Simulation summary

Task: estimate the r²SCAN+U result for rhombohedral Mg2TaVO6 [#146].
Answer: absolute value of eQV_zz/h at the vanadium nucleus 10.2 MHz and highest NQR transition frequency for V 2.19 MHz

Q: What does DFT-r2SCAN give for orthorhombic VMn2Pd5 [#55]?
A: The absolute value of eQV_zz/h at the manganese nucleus is 5.84 MHz and the highest NQR transition frequency for Mn is 1.70 MHz.

Q: What does r²SCAN+rVV10 give for triclinic C14H10ClN3O3S [#2]?
A: The absolute value of eQV_zz/h at the chlorine nucleus is 70.1 MHz and the highest NQR transition frequency for Cl is 35.2 MHz.

Task: estimate the DFT-r2SCAN result for tetragonal Sc5Co2IrIn2 [#127].
Answer: absolute value of eQV_zz/h at the indium nucleus 126 MHz and highest NQR transition frequency for In 20.7 MHz

Task: estimate the DFT-r2SCAN result for trigonal K3PaSn2O6 [#164].
Answer: absolute value of eQV_zz/h at the oxygen nucleus 2.99 MHz and highest NQR transition frequency for O 0.893 MHz

Task: estimate the DFT-r2SCAN result for monoclinic Li3Mn2HfSe6 [#12].
Answer: absolute value of eQV_zz/h at the hafnium nucleus 106 MHz and highest NQR transition frequency for Hf 22.1 MHz

Task: estimate the DFT-r2SCAN result for tetragonal Sr2MgRh4Sn3 [#115].
Answer: absolute value of eQV_zz/h at the magnesium nucleus 3.22 MHz and highest NQR transition frequency for Mg 0.967 MHz

Q: What does r²SCAN+U give for chlorothionite K2Cu(SO4)Cl2?
A: The absolute value of eQV_zz/h at the sulfur nucleus is 3.67 MHz and the highest NQR transition frequency for S is 2.03 MHz.